Formula & System & Theory & Remark & Result \\
\hline
amorphous SiOₓ with x = 1.75 (modelled as Si40O70) & reaction Si-Si + H2 → Si-H + H-Si of one molecule with one Si-Si bond, at one 2.33 Å bond picked for a low transition state and as typical, with the attacked Si bonded to 3 O and 1 Si, and the leaving Si to 2 O and 2 Si at angles of 103°, 113° and 114° to the bond & transition-state theory on r²SCAN+rVV10 & not checked against measurements; the glass is a bond-switching model; other bonds change too; no tunnelling or back reaction & log10(A/s⁻¹) at 25 °C (ZPE term included in A) 9.5; log10 of the rate constant in s⁻¹ from the pre-reaction complex at 400 °C -8.2; base-10 logarithm of the per-bond reaction rate in s⁻¹ under equilibrium with the gas phase (p = 1 bar, T = 400 °C) -11.1; log10(A/s⁻¹) at 400 °C (ZPE term included in A) 9.5; log10 of the rate constant in s⁻¹ from the pre-reaction complex at 900 °C -0.8; base-10 logarithm of the per-bond reaction rate in s⁻¹ under equilibrium with the gas phase (p = 1 bar, T = 900 °C) -3.6 \\
fluorinated (-111)-oriented slab of monoclinic HfO2 with 18.3 × 10¹⁴ fluorine atoms per cm² & reaction Hf* + 4 F* + 4 NH3(g) → Hf vacancy + Hf(NH2)4(g) + 4 HF(g) at a top Hf atom (originally bonded to 6 F; already out on the surface, 6.3 Å from its lattice site), reconstructed surface, 1.31 nm² cell & rev-vdW-DF2//r²SCAN+rVV10 & r2SCAN+rVV10 missed its lab check on which materials etch; the surface has many rebuilt forms, and lower ones may exist; the surface is metastable, as it has a lower form & energy of the overall reaction per atom removed 6.88 eV \\